BLYP predicts that K2InH5 (space group P4/mmm) (remark: doubtful: it includes the strain energy of another functional's geometry) has a formation enthalpy of 0.0 eV atom⁻¹. PET-OMAD-S (machine-learned potential) predicts that Sn6SeTe5 (space group C2/m, No. 12) has a formation enthalpy of -0.3 eV atom⁻¹. PET-OMat-S (machine-learned potential) predicts that Hg4BeTe5 (space group I-4, No. 82) has a formation enthalpy of -0.2 eV atom⁻¹. LDA predicts that Ga3In2N4Sb (space group R3m, No. 160) (remark: doubtful: it includes the strain energy of another functional's geometry) has a formation enthalpy of -0.2 eV atom⁻¹. r²SCAN+D4 gives Zn4Hg2S3Se3 (space group P3m1, No. 156) (remark: doubtful: it includes the strain energy of another functional's geometry) a formation enthalpy of -0.7 eV atom⁻¹. PBEsol predicts that Ni2TaSi2 (space group I4/mmm, No. 139) has a formation enthalpy of -0.6 eV atom⁻¹. PET-OMat-S+D3(BJ) (machine-learned potential) gives GaAlCuAgTe4 (space group I-4, No. 82) a formation enthalpy of -0.2 eV atom⁻¹. LDA predicts that AgCuB2S4 (space group I-4, No. 82) has a formation enthalpy of -0.4 eV atom⁻¹. PBEsol predicts that AgScTe2 (space group R3m, No. 160) has a formation enthalpy of -0.8 eV atom⁻¹. HSE06 predicts that NiMnTiHf (space group P4mm, No. 99) has a formation enthalpy of 0.0 eV atom⁻¹. PET-MAD-S 1.6 (machine-learned potential) gives BeGePAs (space group I2_12_12_1, No. 24) a formation enthalpy of -0.3 eV atom⁻¹. PET-OMAD-S (machine-learned potential) gives Mo5Nb2Ti (space group I4/mmm, No. 139) a formation enthalpy of -0.1 eV atom⁻¹. r²SCAN+SOC predicts that Ba4Mg2CuAuSn4 (space group Imm2) has a formation enthalpy of -0.6 eV atom⁻¹. LDA gives BaBi2S6 (space group P-31m) a formation enthalpy of -0.4 eV atom⁻¹. PBEsol gives W4Rh (space group I4/mmm) a formation enthalpy of 0.2 eV atom⁻¹. r²SCAN gives MgCdZn3O5 (space group R3m) a formation enthalpy of -1.7 eV atom⁻¹. r²SCAN+D3(BJ) gives SnBaLi2O4 (space group I-42m, No. 121) a formation enthalpy of -2.3 eV atom⁻¹. rVV10 gives CdPbSe2 (space group P3m1, No. 156) a formation enthalpy of -0.5 eV atom⁻¹. r²SCAN predicts that SrCaLaTaO6 (space group Cm) has a formation enthalpy of -3.3 eV atom⁻¹. PET-OMat-S+D3(BJ) (machine-learned potential) gives Hg3MgS3Te (space group Pmn2_1, No. 31) a formation enthalpy of -0.4 eV atom⁻¹. OFR2 predicts that AuPt2Mo (space group P4/mmm, No. 123) has a formation enthalpy of -0.2 eV atom⁻¹. PBEsol predicts that Cd4S2SeTe (space group P3m1, No. 156) has a formation enthalpy of -0.5 eV atom⁻¹. rMS-RPBEl gives W2Mo2SSe7 (space group P3m1) (remark: doubtful: it includes the strain energy of another functional's geometry) a formation enthalpy of -0.5 eV atom⁻¹. LAK predicts that Al2In3PAs4 (space group R3m, No. 160) (remark: doubtful: it includes the strain energy of another functional's geometry) has a formation enthalpy of -0.5 eV atom⁻¹. MS0 predicts that W2B3 (space group Imm2, No. 44) has a formation enthalpy of -0.2 eV atom⁻¹. BEEF-vdW gives Hg2Cd2MgS5 (space group R3m, No. 160) a formation enthalpy of -0.6 eV atom⁻¹. PBEsol+SOC predicts that Sn3HfS5Se3 (space group R3m, No. 160) (remark: doubtful: it includes the strain energy of another functional's geometry) has a formation enthalpy of -0.6 eV atom⁻¹. AM05 gives TiMo3CN3 (space group P3m1) (remark: doubtful: it includes the strain energy of another functional's geometry) a formation enthalpy of -0.7 eV atom⁻¹. PET-OMAD-S (machine-learned potential) predicts that RhCu (space group P4/nmm) has a formation enthalpy of 0.0 eV atom⁻¹. rev-vdW-DF2 predicts that TlAlSb2 (space group I-42d, No. 122) (remark: doubtful: it includes the strain energy of another functional's geometry) has a formation enthalpy of 0.0 eV atom⁻¹. SevenNet-0 (machine-learned potential) predicts that AgLuOS (space group Cmme, No. 67) has a formation enthalpy of -2.0 eV atom⁻¹. rev-vdW-DF2 gives ZrY4 (space group I4/m, No. 87) a formation enthalpy of 0.1 eV atom⁻¹.